{"compound": "AgMg2GaSe4", "space_group": "I-42m", "method": "r2SCAN+rVV10 and r2SCAN", "elastic constant (C11) [GPa]": 71.0, "elastic constant (C12) [GPa]": 49.3, "elastic constant (C13) [GPa]": 48.3, "elastic constant (C33) [GPa]": 63.8, "elastic constant (C44) [GPa]": 23.9, "elastic constant (C66) [GPa]": 25.6}
{"compound": "Zn2Si2As3P", "space_group": "C2, monoclinic", "method": "DFT-r2SCAN", "highest polar longitudinal frequency [cm-1]": 470}